First-principles data

Calculations on BiInSb₂Se₆ (Cm) with SCAN+rVV10 (remark: doubtful) yield a harmonic mean of the directional hole effective masses of 0.653 m₀. With DFT-PBEsol, we obtain for CsIBr2 (R-3m) a lowest Γ-point phonon frequency excluding acoustic modes (imaginary reported as negative) of 34.89 cm-1. Calculations on Mn substituting for V in V2Ru3 (I4/mmm) (1 in 10) with DFT-r2SCAN yield an a-axis lattice constant of 2.980 Å, a unit-cell parameter c of 15.27 Å, an average distance from the dopant site to its 8 nearest neighbors of 2.601 Å and a lattice volume change on a per-atom basis of -0.135 %. With PET-OMAD-S (machine-learned potential), we obtain for Pb₄SSeTe₂ (Cm) a VRH shear modulus G of 22.42 GPa, a VRH Young's modulus of 57.68 GPa, a Poisson's ratio (Voigt–Reuss–Hill average) of 0.286, a vL (polycrystal) of 3.016 km/s, a shear sound speed (polycrystalline) of 1.650 km/s and a ΘD (elastic) of 176.0 K. Calculations on the (110) surface of Pt3Sb2 (Ibam) (11.1 Å film) with HSE03 yield a calculated bandgap energy of 0.0 eV. With rVV10, we obtain for Br substituting for Se in NbSn4S8Se2 (P-3m1) (1 in 6) (remark: doubtful: the cells may differ in a second way, such as a distortion that only some of them made, so their differences needn't come from the stated change) an energy of substitution of -0.7 eV. With DFT-PBEsol, we obtain for a lanthanum-on-strontium substitution (site 2 of 2) in O₉ScSr₃Ti₂ (P3̄m1) (sublattice concentration 1/6) an energy of substitution of -3.1 eV. With SevenNet-0+D3(BJ) (machine-learned potential), we obtain for a neutral missing barium atom (site 2 of 2) in Ba₃O₉PbTi₂ (Amm2) (vs. pure elements, 30 atoms/cell) an energy of formation of 9.2 eV.